Calculated properties

tetragonal Al3Ni2Ru3Ti2 (P4mm), Pt-for-Ni substitution (next to 4 Al, 4 Ni, 2 Ru and 4 Ti), 1-in-8 replacement | HSE06 | substitution energy E_sub: -1.29 eV